We ran PBE+U on Dy2Mn2O7 (space group Fd-3m) and found that its volume per atom is 11 A^3/atom.

When RuZr2Sr3O9 (space group No. 123) is calculated with MACE-MPA-0 (machine-learned potential), the volume per atom is 14 A^3/atom.

We ran GGA-PBE on TaGe (space group F-43m) and found that its volume per atom is 25 A^3/atom.

When CSi7 (space group No. 115) is calculated with SevenNet-0 (machine-learned potential), the volume per atom is 17 A^3/atom.

We ran GGA-PBE on ordered Zr0.25Ti0.75O2 (space group No. 115) (biaxially strained by -3.6% in the (110) plane) and found that its volume per atom is 12 A^3/atom.

When NiMn2Fe3 (space group No. 123) is calculated with GGA-PBEsol, the volume per atom is 11 A^3/atom.

When GaTlMg10 (space group No. 5) (biaxially strained by -4.5% in the (001) plane) is calculated with SevenNet-l3i5 (machine-learned potential), the volume per atom is 22 A^3/atom.

When InAuSTe (space group No. 160) (at p = 3 GPa) is calculated with GGA-PBE, the volume per atom is 28 A^3/atom.

We ran PET-OMAD-S (machine-learned potential) on rubidium-intercalated graphite (RbC8) (ε_[010] = +1.2%, uniaxial) and found that its volume per atom is 13 A^3/atom.

We ran PET-OMat-S (machine-learned potential) on Al2AsSb (space group P3m1) (-2% biaxial strain in the (0001) plane) and found that its volume per atom is 26 A^3/atom.

We ran PBE+D3 on ordered Sb0.5As2.5Ga2 (space group No. 8) and found that its volume per atom is 24 A^3/atom.

We ran GGA-PBE on MoW2Si6 (space group No. 69) and found that its volume per atom is 14 A^3/atom.